DFT results

| Compound | System | Theory | Remark | Average high-frequency dielectric constant ε∞ |
|---|---|---|---|---|
| vacancy-compensated Eu-doped HfO2 (monoclinic, P21/c) with 18.8% Eu on cation sites and 4.69% vacancies on O sites | zero stress, one Hf26Eu6O61 special quasirandom structure (SQS) | HSE06 | not checked against measurements | 4.14 |
| tetragonal (P42/nmc) HfO2 co-doped with 9.38 at.% Al and 9.38 at.% V (cation basis) | zero stress, one Hf26Al3V3O64 special quasirandom structure (SQS) | LDA | not checked against measurements; the tetragonal cell is distorted, and is tetragonal only on average | 5.32 |